First-principles data

When the (11-20) surface of Cu3Zn (R-3m) (7.6 Å film) is calculated with MACE-MPA-0 (machine-learned potential), the surface energy is 1.28 J/m².

When TiZrN₂(1 0 0) (#59) (7.7 Å thick film) is calculated with DFT (PBE), the surface energy is 2.35 J/m².